Calculated properties

| Crystal | Space group | Theory | V/N [A^3/atom] |
|---|---|---|---|
| BaWO4 | #141 | DFT (PBE) | 19.8 |